Task: estimate the ωB97X-D3(BJ) result for the transition state for gas-phase ligand exchange between BCl(CH3)2 and Al(CH3)3 to give B(CH3)3 and Al(CH3)2Cl (on the singlet potential energy surface).
Answer: B-Cl distance (breaking bond) 1.87 Å, B-Cl Mayer bond order (breaking bond) 0.94, Al-C distance (breaking bond) 2.00 Å, Al-C Mayer bond order (breaking bond) 0.89, B-C distance (forming bond) 2.49 Å and B-C Mayer bond order (forming bond) 0.20